Within DFT-r2SCAN, La6AuSn2 [No. 189] is found to have a Bader partial charge averaged over La sites of 1.01 e, a Bader partial charge averaged over Au sites of -2.21 e and a Bader partial charge averaged over Sn sites of -1.93 e. Within DFT-r2SCAN, VRh [No. 123] is found to have a Bader partial charge averaged over V sites of 1.03 e and a Bader partial charge averaged over Rh sites of -1.03 e.